{"formula": "bixbyite diindium trioxide", "case": "carbon–hydrogen defect pair (C_O–Hᵢ), charge 0, spin 1/2, about C1 symmetry, nucleus: In with 5 O at 2.12 to 2.22 Å, 1 H at 2.21 Å and 1 C at 2.48 Å, 2.48 Å from the atom with the most spin", "xc": "DD-PBE0 on HSE06 geometries", "remark": "this charge is never the stable one; the isotropic part lacks core polarization", "isotropic ¹¹⁵In hyperfine coupling a [MHz]": 32.2, "axial ¹¹⁵In hyperfine coupling b (A∥ = a + 2b) [MHz]": 23.4}